With DFT-r2SCAN, we obtain for GaNi7 in I4/mmm a DOS within ~0.2 eV of EF of 0.965 states/eV per atom, a spin polarization around the Fermi energy of -58.96 % and a maximum site-projected spin moment of 0.767 μ_B.

Calculations on LaNaNb2O6 in P4/mmm with DFT-r2SCAN yield a DOS within ~0.2 eV of EF of 0.284 states/eV per atom.